Simulation summary

- HfGe2Si3N8 in Cm: PBEsol (remark: doubtful) hole mass (harmonic mean over directions) 0.670 m_e
- BaCaTi2O6 in P4mm: PBE elastic constant C33 40.85 GPa, elastic constant C44 42.26 GPa, transverse speed of sound in a polycrystal 3.018 km/s, elastic Debye temperature 423.7 K